crystal & symmetry & case & method & result \\
\hline
NbPd6In & P4/mmm, No. 123 & - & r2SCAN meta-GGA & energy of formation -0.5 eV per atom \\
Ti2CuGa & P4/mmm & (100) surface & r2SCAN meta-GGA & surface energy 1.8 J/m² \\